First-principles data

ordered Ba0.5Ca0.5As (space group P-6m2, hexagonal), +2% uniaxial deformation along [1-100] by HSE06 => lowest optical phonon at the zone centre (negative if imaginary) 95.04 cm⁻¹
Co3Si (space group Fm-3m, cubic) by MACE-MPA-0 (machine-learned potential) => lowest optical phonon at the zone centre (negative if imaginary) 192.7 cm⁻¹